Calculated properties

r2SCAN + spin-orbit coupling predicts that Co5 Fe1 (P4/mmm) has a magnetocrystalline anisotropy coefficient of -0.31 MJ/m³ and an E_MAE of -0.021 meV per magnetic atom.
r2SCAN predicts that Sr2MgPtO6 (Fm-3m) (remark: With all its spins parallel, the crystal lies 15 meV per spin above this order in r2SCAN, which is far more than in the model. So its spins don't follow the model, and none of these values can be relied on) has a Curie–Weiss temperature of 40 K.
r2SCAN+rVV10 with HSE06 band edges gives the rhombohedral GeSb2Te4 (0001)/orthorhombic Sr3P4 (010) heterojunction (remark: this method missed its lab check) a valence band offset (GeSb2Te4 relative to Sr3P4) of 0.35 eV and a conduction band offset (GeSb2Te4 relative to Sr3P4) of -1.03 eV.
HSE06 gives an oxygen divacancy (Va_O–Va_O) in alpha-quartz germanium dioxide (P3_121) an E(0/−) - E_VBM of 5.26 eV, an E_CBM - E(0/−) of 0.29 eV, an E(−/2−) - E_VBM of 5.48 eV and an E_CBM - E(−/2−) of 0.07 eV.
r2SCAN predicts that a neutral vacant Si site (Va_Si) in bazirite (barium zirconium silicate) (at the Si-rich extreme) has an E_f of 13.15 eV.
r2SCAN + spin-orbit coupling gives Au1 N1 V2 (R-3m) a magnetocrystalline anisotropy coefficient of 1.43 MJ/m³ and an E_MAE of 0.22 meV per magnetic atom.
r2SCAN gives Ba2 Ga1 Zn3 (Cm) a second-order elastic constant C23 of 12.0 GPa and a second-order elastic constant C33 of 51.9 GPa.
r2SCAN gives CaB12H12 (calcium dodecahydro-closo-dodecaborate) (C2/c) (absolute temperature 300 K) a 50% quantile of the κL-weighted phonon frequency distribution of 73 cm-1 and a 90% quantile of the κL-weighted phonon frequency distribution of 174 cm-1.
r2SCAN + spin-orbit coupling predicts that Ba1 C1 Mn1 (P4/nmm) has a mL(Ba) with spins along the c direction of 0.001 Bohr magnetons, a mL(Mn) with spins along the c direction of 0.020 Bohr magnetons, a Ba orbital moment for magnetization along the a axis of 0.002 Bohr magnetons and a Mn orbital moment for magnetization along the a axis of 0.011 Bohr magnetons.
r2SCAN gives the 197Au Mössbauer spectrum of YAgAuSi2 (I-4m2) a quadrupole splitting ΔEQ of Au of -1.14 mm/s, an electric field gradient Vzz at Au of -10.8 ×10²¹ V/m² and a ηQ(Au) of 0.00.
r2SCAN+U gives Cr1 Er1 O4 (I4_122) an Er root mean square displacement (1D RMSD) at 298 K of 0.067 Å, a Cr root mean square displacement (1D RMSD) at 298 K of 0.065 Å and an O root mean square displacement (1D RMSD) at 298 K of 0.093 Å.
HSE06 + spin-orbit coupling gives As1 Ba1 Bi1 Ca2 (P4mm) an intrinsic σ/τ at 900 K of 0.0011 ×10¹⁸ per Ω m s.
r2SCAN + spin-orbit coupling gives Sr3Cu2Fe2O5S2 (I4/mmm) a magnetocrystalline anisotropy coefficient of -0.29 MJ/m³ and an E_MAE of -0.18 meV per magnetic atom.
HSE06 + spin-orbit coupling predicts that holes in AlSe (P63/mmc) has a thermopower at 900 K for a doping level of 1e+21 cm⁻³ of 83 μV K⁻¹.
r2SCAN + spin-orbit coupling gives Ge1 Pt1 S3 (C2/m) an undoped Seebeck coefficient at 600 K in the density-of-states scattering model of -1042 μV K⁻¹.
r2SCAN gives Au4 Ba1 In2 (I4/mcm) a magnitude of the Au quadrupole coupling constant of 186 MHz and a highest Au NQR frequency of 104 MHz.